cubic diamond (C), substitutional antimony dopant (Sb<sub>C</sub>), charge 0, spin 1/2, about C3v symmetry, nucleus: Sb with 7 C at 1.87 to 2.58 Å, part of the defect and with the most spin; hybrid DFT (HSE06) (remark: the cell is far too small for this state); f-orbital spin population in the atom's PAW sphere 0.002 electrons
monoclinic HfO2 (P21/c), S on O's site next to Sr on Hf's site, charge -1, spin 1/2, on the O site with 3 Hf at a mean 2.08 Å, about C1 symmetry, nucleus: Sr with 6 O at 2.27 to 2.47 Å and 1 S at 2.92 Å, part of the defect, 2.92 Å from the atom with the most spin; hybrid DFT (HSE06) (remark: this charge is never the stable one); f-orbital spin population in the atom's PAW sphere 0.002 electrons
A-La<sub>2</sub>O<sub>3</sub>, fluorine–strontium defect pair (F<sub>O</sub>–Sr<sub>La</sub>), charge +1, spin 1/2, on the O site with 6 La at a mean 2.73 Å, about C1 symmetry, nucleus: Sr with 6 O at 2.38 to 2.83 Å and 1 F at 2.82 Å, part of the defect, 2.83 Å from the atom with the most spin; hybrid DFT (HSE06) (remark: a lower, rearranged state exists); f-orbital spin population in the atom's PAW sphere 0.001 electrons